First-principles data

a-In–Ga–Zn–O with cation ratio In:Ga:Zn = 1:3:6, O atom (bonded to 1 Ga and 3 Zn; 3.44 Å from the defect) at interstitial H (charge +1; as a hydroxyl; nearest metals Zn at 2.3 Å, Zn at 2.4 Å, Zn at 2.8 Å, Zn at 2.9 Å and In at 2.9 Å)
functional: r2SCAN
remark: not checked against measurements; a learned potential made the glass; without the cell's charged background, about 0.2 eV higher per unit of positive charge; with the core hole its sign may differ
O 1s binding energy shift without final-state effects, relative to the O average in the defect-free film: 0.87 eV
initial-state contribution to the O 1s binding energy shift, referenced to the same atom with no defect present: 0.41 eV

amorphous ternary oxide containing indium and zinc in a mole ratio of 2 to 1, O atom (bonded to 2 In and 2 Zn; 2.84 Å from the defect) at interstitial H (charge -1; as H on metal; nearest metals In at 1.9 Å, In at 2.0 Å, In at 2.2 Å, In at 3.0 Å and Zn at 3.3 Å)
functional: r2SCAN
remark: not checked against measurements; a learned potential made the glass; usually not the lowest form at this charge; includes a lasting rearrangement of the glass; without the cell's charged background, about 0.2 eV higher per unit of positive charge; with the core hole its sign may differ
O 1s binding energy shift without final-state effects, relative to the O average in the defect-free film: 0.06 eV
initial-state contribution to the O 1s binding energy shift, referenced to the same atom with no defect present: 0.15 eV

a-In–Ga–Zn–O with cation ratio In:Ga:Zn = 1:1:2, O atom (bonded to 4 In; 3.40 Å from the defect) at interstitial H (charge -1; as a hydroxyl; nearest metals Zn at 2.5 Å, Zn at 2.6 Å, Ga at 2.7 Å, In at 2.9 Å and Zn at 3.0 Å)
functional: r2SCAN
remark: not checked against measurements; a learned potential made the glass; metals trap two of the electrons, and in HSE06 such forms are almost never as stable as charge +1; includes a lasting rearrangement of the glass; without the cell's charged background, about 0.2 eV higher per unit of positive charge; with the core hole its sign may differ
O 1s binding energy shift without final-state effects, relative to the O average in the defect-free film: 0.07 eV
initial-state contribution to the O 1s binding energy shift, referenced to the same atom with no defect present: 0.17 eV

a-In–Ga–Zn–O with cation ratio In:Ga:Zn = 5:1:3, O atom (bonded to 1 In and 2 Ga; 2.80 Å from the defect) at interstitial H (charge +1; as a hydroxyl; nearest metals Ga at 2.3 Å, In at 2.5 Å, Ga at 2.8 Å, In at 2.9 Å and Zn at 3.0 Å)
functional: r2SCAN
remark: not checked against measurements; a learned potential made the glass; includes a lasting rearrangement of the glass; without the cell's charged background, about 0.2 eV higher per unit of positive charge; with the core hole its sign may differ
O 1s binding energy shift without final-state effects, relative to the O average in the defect-free film: 0.14 eV
initial-state contribution to the O 1s binding energy shift, referenced to the same atom with no defect present: 0.10 eV

a-In–Ga–Zn–O with cation ratio In:Ga:Zn = 2:3:1, O atom (bonded to 2 In and 1 Ga; 3.65 Å from the defect) at an O vacancy (charge 0; the missing O was bonded to 1 In and 2 Ga; nearest metals In at 1.6 Å, Ga at 1.8 Å, Ga at 2.1 Å, In at 2.9 Å and In at 3.6 Å)
functional: r2SCAN
remark: not checked against measurements; a learned potential made the glass; with the core hole its sign may differ
O 1s binding energy shift without final-state effects, relative to the O average in the defect-free film: -0.27 eV
initial-state contribution to the O 1s binding energy shift, referenced to the same atom with no defect present: -0.22 eV

amorphous ternary oxide containing gallium and zinc in a mole ratio of 2 to 1, O atom (bonded to 3 Ga; 3.64 Å from the defect) at an O vacancy (charge +2; the missing O was bonded to 2 Ga and 2 Zn; nearest metals Ga at 2.1 Å, Ga at 2.3 Å, Zn at 2.4 Å, Zn at 2.7 Å and Ga at 3.6 Å)
functional: r2SCAN
remark: not checked against measurements; a learned potential made the glass; without the cell's charged background, about 0.2 eV higher per unit of positive charge; with the core hole its sign may differ
O 1s binding energy shift without final-state effects, relative to the O average in the defect-free film: 0.19 eV
initial-state contribution to the O 1s binding energy shift, referenced to the same atom with no defect present: -0.22 eV

amorphous In-Zn oxide (In:Zn = 5:1), O atom (bonded to 3 In and 1 Zn; 2.93 Å from the defect) at interstitial H (charge -1; as H on metal; nearest metals In at 1.9 Å, In at 2.0 Å, Zn at 2.7 Å, In at 3.2 Å and In at 3.4 Å)
functional: r2SCAN
remark: not checked against measurements; a learned potential made the glass; usually not the lowest form at this charge; without the cell's charged background, about 0.2 eV higher per unit of positive charge; with the core hole its sign may differ
O 1s binding energy shift without final-state effects, relative to the O average in the defect-free film: -0.54 eV
initial-state contribution to the O 1s binding energy shift, referenced to the same atom with no defect present: -0.09 eV

a-In–Ga–Zn–O with cation ratio In:Ga:Zn = 1:2:1, O atom (bonded to 3 Ga; 2.89 Å from the defect) at an O vacancy (charge 0; the missing O was bonded to 1 In and 2 Ga; nearest metals Ga at 1.4 Å, Ga at 1.5 Å, In at 3.3 Å, In at 3.4 Å and Ga at 3.5 Å)
functional: r2SCAN
remark: not checked against measurements; a learned potential made the glass; includes a lasting rearrangement of the glass; with the core hole its sign may differ
O 1s binding energy shift without final-state effects, relative to the O average in the defect-free film: 0.36 eV
initial-state contribution to the O 1s binding energy shift, referenced to the same atom with no defect present: 0.41 eV

a-In–Ga–Zn–O with cation ratio In:Ga:Zn = 4:1:1, O atom (bonded to 2 In and 2 Zn; 3.53 Å from the defect) at interstitial H (charge +1; as a hydroxyl; nearest metals In at 2.5 Å, Zn at 2.5 Å, In at 2.6 Å, In at 2.8 Å and In at 3.0 Å)
functional: r2SCAN
remark: not checked against measurements; a learned potential made the glass; without the cell's charged background, about 0.2 eV higher per unit of positive charge; with the core hole its sign may differ
O 1s binding energy shift without final-state effects, relative to the O average in the defect-free film: 0.09 eV
initial-state contribution to the O 1s binding energy shift, referenced to the same atom with no defect present: -0.03 eV

amorphous InGaZnO4, O atom (bonded to 2 In and 1 Ga; 3.98 Å from the defect) at interstitial H (charge +1; as a hydroxyl; nearest metals In at 2.5 Å, Zn at 2.5 Å, Zn at 2.5 Å, Ga at 2.8 Å and Zn at 3.1 Å)
functional: r2SCAN
remark: not checked against measurements; a learned potential made the glass; without the cell's charged background, about 0.2 eV higher per unit of positive charge; with the core hole its sign may differ
O 1s binding energy shift without final-state effects, relative to the O average in the defect-free film: -0.35 eV
initial-state contribution to the O 1s binding energy shift, referenced to the same atom with no defect present: 0.12 eV

a-In–Ga–Zn–O with cation ratio In:Ga:Zn = 2:1:3, O atom (bonded to 1 In, 1 Ga and 1 Zn; 3.31 Å from the defect) at an O vacancy (charge 0; the missing O was bonded to 1 Ga and 2 Zn; nearest metals Ga at 1.4 Å, Zn at 1.5 Å, Zn at 2.1 Å, Zn at 3.1 Å and In at 3.5 Å)
functional: r2SCAN
remark: not checked against measurements; a learned potential made the glass; with the core hole its sign may differ
O 1s binding energy shift without final-state effects, relative to the O average in the defect-free film: -0.20 eV
initial-state contribution to the O 1s binding energy shift, referenced to the same atom with no defect present: 0.02 eV

amorphous ternary oxide containing indium and zinc in a mole ratio of 1 to 2, O atom (bonded to 4 Zn; 3.07 Å from the defect) at interstitial H (charge -1; as a hydroxyl; nearest metals Zn at 2.4 Å, Zn at 2.4 Å, In at 2.6 Å, In at 2.7 Å and Zn at 2.7 Å)
functional: r2SCAN
remark: not checked against measurements; a learned potential made the glass; it may ionize in a larger cell; metals trap two of the electrons, and in HSE06 such forms are almost never as stable as charge +1; includes a lasting rearrangement of the glass; without the cell's charged background, about 0.2 eV higher per unit of positive charge; with the core hole its sign may differ
O 1s binding energy shift without final-state effects, relative to the O average in the defect-free film: 0.55 eV
initial-state contribution to the O 1s binding energy shift, referenced to the same atom with no defect present: 0.07 eV